We ran PBEsol on a free-standing 2D crystal of Hf1 S1 Se1 (isotropic in-plane strain of +1%) (remark: without LO-TO splitting) and found that its highest zone-center phonon is 303 cm-1. When Al4 As2 P1 Sb1 (No. 160) (uniaxial [0001] strain of +0.5%) is calculated with PBEsol (remark: without LO-TO splitting), the highest zone-center phonon is 419 cm-1.